First-principles data

With transition-state theory on ωB97M-V//r²SCAN+rVV10, we obtain for the reaction Mo(cht)(CO)2* + H2 → Mo(cht)(CO)(H2)* + CO on amorphous Ta2O5 with 4.7 OH/nm² after Mo(cht)(CO)3 → Mo(cht)(CO)2* + CO (10 Pa gas pressure, 1.27 nm² cell) (remark: not checked against measurements; one patch of a glass that a learned potential made; the ligand could probably leave far faster unaided; the slab has a lower form; with estimated vibrations) a log10 of the net rate per site in s⁻¹, ignoring competing reactions (150 °C) of -11.3, a log10 of the net rate per site in s⁻¹, ignoring competing reactions (250 °C) of -8.0, a log10 of the net rate per site in s⁻¹, ignoring competing reactions (350 °C) of -5.7 and a log10 of the net rate per site in s⁻¹, ignoring competing reactions (450 °C) of -4.0.